Simulation summary

## trigonal ditantalum nitride (P-31m), interstitial helium (He_i), at 1 bar He, assuming no compound formation
r2SCAN+rVV10 on rescaled r2SCAN geometries results
remark: not checked against measurements
log10 of the solubility in He atoms per host atom (100 °C): -70.8
log10 of the solubility in He atoms per host atom (400 °C): -42.1
log10 of the solubility in He atoms per host atom (800 °C): -28.7